DFT results

1. Ta2Mo2O11 (space group R-3m): r2SCAN total magnetic moment per atom 0.0 μB/atom
2. LaPdCu (space group Pnma): r2SCAN total magnetic moment per atom 0.0 μB/atom
3. Tl2CuCoCl6 (space group I4/m): r2SCAN+U (remark: the magnetic order is undecided) total magnetic moment per atom 0.0 μB/atom
4. HgF (space group I4/mmm): r2SCAN+D4 total magnetic moment per atom 0.0 μB/atom
5. LaZnNS (space group P6_3mc): r2SCAN+rVV10 total magnetic moment per atom 0.0 μB/atom
6. ferroelectric alpha-K2ZnBr4 (space group P21): HSEsol total magnetic moment per atom 0.0 μB/atom
7. Ba4CaPtCd2 (space group Fmmm): r2SCAN total magnetic moment per atom 0.0 μB/atom
8. LiV2O4 (space group Cm): r2SCAN+U total magnetic moment per atom 0.4 μB/atom